DFT results

With LDA+SOC, we obtain for CsAgI2 (space group P4/nmm) (remark: doubtful: it includes the strain energy of another functional's geometry) a heat of formation of -1.09 eV/atom.